Compound  Case  Theory  Shortest bond length from Zr to the ligand's carboxyl O [Å]  Longest bond length from Zr to the ligand's carboxyl O [Å]  Shortest bond length from Zr to hydroxide [Å]  Longest bond length from Zr to hydroxide [Å]  Shortest bond length from Zr to water [Å]  Longest bond length from Zr to water [Å]
aqueous [Zr(C2H5NO2)(OH)2(H2O)4]²⁺  distorted dodecahedral, singlet, ligand bound by 2 carboxyl O, protonated at amine N; ligand, in any protonation state: glycinate  B3LYP-D4/C-PCM with no outer waters  2.284  2.442  1.996  2.009  2.313  2.370